the reaction Ru(CH2CHCHCH2)(PhEt)* + O* → Ru(CH2CHCHCH)(PhEt)* + OH* on Ru(10-15), PhEt: ethylbenzene
functional: harmonic transition-state theory on optB88-vdW//rev-vdW-DF2
remark: the same calculation in rev-vdW-DF2 missed its lab check on barriers; a lower path, on which other bonds change too, may exist; a much lower path may exist; further bonds break past the saddle
log10(kf/s⁻¹) at 200 °C, per site at unit coverages: -9.9
log10(kf/s⁻¹) at 300 °C, per site at unit coverages: -6.0
log10(kf/s⁻¹) at 400 °C, per site at unit coverages: -3.3
log10 of the reverse rate constant in s⁻¹ at 300 °C, per site at unit coverages: -14.4

Rh(CH3)Cl2* + H* → RhCl2* + CH4* on RhAl(110) (Al/Rh termination)
functional: harmonic transition-state theory on RPBE//rev-vdW-DF2
log10(kf/s⁻¹) at 200 °C, per site at unit coverages: 5.3
log10(kf/s⁻¹) at 300 °C, per site at unit coverages: 6.7
log10(kf/s⁻¹) at 400 °C, per site at unit coverages: 7.8
log10 of the reverse rate constant in s⁻¹ at 300 °C, per site at unit coverages: -1.3

surface reaction MoO2I2* + Si* ⟶ MoO2I* + SiI* on the Mo(110) slab
functional: harmonic transition-state theory on RPBE//rev-vdW-DF2
log10(kf/s⁻¹) at 200 °C, per site at unit coverages: 0.5
log10(kf/s⁻¹) at 300 °C, per site at unit coverages: 2.7
log10(kf/s⁻¹) at 400 °C, per site at unit coverages: 4.3

conversion of adsorbed Mo(NH2)Cl3 to adsorbed Mo(HCl)(NH)Cl2 on Mo/N-terminated β-Mo2N(001)
functional: harmonic transition-state theory on optB88-vdW//rev-vdW-DF2
remark: the same calculation in rev-vdW-DF2 missed its lab check on barriers
log10 of the forward rate constant in s⁻¹ at 200 °C: -14.2
log10 of the forward rate constant in s⁻¹ at 300 °C: -9.2
log10 of the forward rate constant in s⁻¹ at 400 °C: -5.7
log10 of the reverse rate coefficient in s⁻¹ at 300 °C: 8.7

reaction CN* → C* + N* on Rh(111) precovered with 5.0 CH3C per nm², A = 1.01 nm²
functional: harmonic transition-state theory on rev-vdW-DF2
remark: this method missed its lab check on clean surfaces' barriers; the barrier may be too low, as DFT didn't follow the whole path
log10 of the forward rate constant in s⁻¹ at 200 °C: -8.4
log10 of the forward rate constant in s⁻¹ at 300 °C: -4.9
log10 of the forward rate constant in s⁻¹ at 400 °C: -2.4
log10 of the reverse rate constant in s⁻¹ at 300 °C, per site at unit coverages: -3.1

formation of SiF* and an adsorbed iodine atom from SiFI* on silicon-terminated C49-type TiSi2(021) (Miller indices for a < c < b)
functional: harmonic transition-state theory on rev-vdW-DF2
remark: this method missed its lab check on barriers; the saddle has no imaginary mode on a rigid slab; the surface itself rearranges; the barrier may be too low, as DFT didn't follow the whole path
log10 of the forward rate constant in s⁻¹ at 200 °C: 11.9
log10 of the forward rate constant in s⁻¹ at 300 °C: 12.0
log10 of the forward rate constant in s⁻¹ at 400 °C: 12.1
log10 of the reverse rate constant in s⁻¹ at 300 °C, per site at unit coverages: 5.3

reaction Ti(C6H6)* → Ti* + C6H6* on Al-terminated γ-TiAl(110)
functional: harmonic transition-state theory on r2SCAN+rVV10//rev-vdW-DF2
remark: the same calculation in rev-vdW-DF2 missed its lab check on barriers; the energy of spin polarization is rev-vdW-DF2's; may be too high, as its change with spin is borrowed; the slab's lower magnetic state isn't used
log10 of the forward rate constant in s⁻¹ at 200 °C: -14.1
log10 of the forward rate constant in s⁻¹ at 300 °C: -9.1
log10 of the forward rate constant in s⁻¹ at 400 °C: -5.7
log10 of the reverse rate constant in s⁻¹ at 300 °C, per site at unit coverages: 8.4

surface reaction cyclo[C(CH3)CH2CH2CH2CH](ads) → cyclo[C(CH3)CH2CH2CHCH](ads) + H(ads) on Ir(111)
functional: harmonic transition-state theory on rev-vdW-DF2
remark: this method missed its lab check on barriers
log10 of the forward rate constant in s⁻¹ at 200 °C: 9.5
log10 of the forward rate constant in s⁻¹ at 300 °C: 10.2
log10 of the forward rate constant in s⁻¹ at 400 °C: 10.7
log10 of the reverse rate constant in s⁻¹ at 300 °C, per site at unit coverages: 6.0
base-10 logarithm of the reactive sticking coefficient at 300 °C: 0.0